First-principles data

Ag1 Bi3 Ge6 O18 (No. 1) / HSE / calculated least direct gap 2.13 eV
Cl2 F1 Tm1 (No. 71) / HSE (remark: 4f levels left out) / calculated least direct gap 6.09 eV / calculated band gap with spin-orbit coupling 5.83 eV
As1 Li1 Mg1 (No. 216) / HSE / calculated least direct gap 2.27 eV / calculated band gap with spin-orbit coupling 2.07 eV
Bi1 Na1 Te2 (No. 166) / HSE / calculated least direct gap 1.85 eV / calculated band gap with spin-orbit coupling 0.76 eV
As1 Mo1 O6 Rb1 (No. 70) / HSE / calculated least direct gap 4.28 eV / calculated band gap with spin-orbit coupling 4.28 eV / density 3.97 g/cm³ / energy above competing phases 2 meV/atom
In1 Sb1 Se1 (No. 6) / HSE / calculated least direct gap 1.61 eV
Al2 O6 Sr3 (No. 155) / r2SCAN0 / calculated least direct gap 6.57 eV / density 4.09 g/cm³ / energy above competing phases 25 meV/atom [experimental value: Al2 O6 Sr3 (Pa-3): band gap = 6.3 eV]
Cd<sub>3</sub>Al<sub>2</sub>Ge<sub>3</sub>O<sub>12</sub> garnet / r2SCAN+rVV10 / calculated least direct gap 3.17 eV
As2 Mn1 Sr2 (No. 72) / r²SCAN / calculated least direct gap 1.54 eV
Al2 As3 In1 (No. 9) / HSE / calculated least direct gap 2.06 eV / calculated band gap with spin-orbit coupling 1.95 eV
Cu1 Na3 Se2 (No. 167) / HSE / calculated least direct gap 3.58 eV
hexagonal WSi<sub>2</sub> (No. 180) / HSE / calculated least direct gap 1.15 eV / calculated band gap with spin-orbit coupling 0.40 eV [experimental value: WSi2 (hexagonal, P6222): band gap = 0.4 eV (film, resistivity vs temperature)]